a free-standing (001) film of 6 cation layers cut from polar orthorhombic (Pca21) Hf0.5Zr0.5O2, polar axis c, Hf and Zr in alternate planes, with 1 × (O replaced by NH) on each face per 26 Å² cell, faces named by its polarization as cut; PBEsol on r2SCAN+rVV10 geometries (remark: not checked against measurements; the film left that phase as it relaxed, and what it became depends on the search; sensitive to the arrangement of H); vacuum level at the polarization's positive face minus that at its negative face 0.30 eV
unsupported (111) nanosheet comprising 2 cationic layers of orthorhombic Pca21-ZrO$_{2}$, polar axis [001], coverage of 4 H$_{2}$O per 46 Å² on each face, with 1 H⁺ per 46 Å² shifted from the positive face to the negative face; PBEsol on r2SCAN+rVV10 geometries (remark: not checked against measurements; some molecules are loosely bound and turn easily; sensitive to the arrangement of H); vacuum level at the polarization's positive face minus that at its negative face 0.62 eV